Calculated properties

According to r²SCAN, Gd2(CN2)NCl in Cmmm has a principal component of the electric field gradient at the carbon site of -4.09 ×10²¹ V/m², a η_Q(C) of 0.05, a principal component of the electric field gradient at the chlorine site of 1.58 ×10²¹ V/m², a η_Q(Cl) of 0.38, a size of the Cl NMR quadrupolar coupling C_Q of 3.12 MHz and a highest NQR transition frequency for Cl of 1.60 MHz.